compound, space group, system, method, mean atomic volume [Å³ per atom]
rhombohedral Zn₂Cd₃O₅, R3̄m, -, DFT (r2SCAN), 11.6
rhombohedral TiSiC₂, R3m, -, DFT (PBEsol), 11.6
PtPdTe2Se2, Pm, +1.2% uniaxial strain along [010], DFT (PBEsol), 21.7
trigonal Ta₄Sn₂C₃Ge₃, P3m1, -, DFT-LDA, 17.6